Computed values

Q: What does HSE06 give for Cd5Se2Te3 [I-4m2] (at 3 GPa)?
A: The theoretical E_gap is 1.44 eV.
When CdSe0.4Te0.6 (alloy) at ambient pressure is measured, the band gap is 1.32 eV (minimum of gap versus composition).

Task: estimate the PBEsol result for InNbC2 [P63mc] (-4.5% biaxial strain in the (0001) plane).
Answer: unit cell dimension a 3.402 angstrom, unit-cell edge length c 11.48 angstrom, crystallographic density D_x 6.690 g/cm3, average nearest-neighbor distance ⟨d_NN⟩ 2.025 angstrom, shortest In–X distance (X in the first shell) 2.154 angstrom and largest In–ligand distance in the first coordination shell 2.264 angstrom

Q: What does LDA give for In7Ni4Sb [R3m, no. 160] ((0001) biaxial strain, ε = +1.2%)?
A: The atomic volume is 18.9 Å³ per atom.

Q: What does PBE give for ordered AlP0.5Sb0.5 [R3m, no. 160] ((0001) biaxial strain, ε = -0.5%) (remark: without LO-TO splitting)?
A: The highest phonon wavenumber at q = 0 (without LO–TO splitting) is 406 cm⁻¹.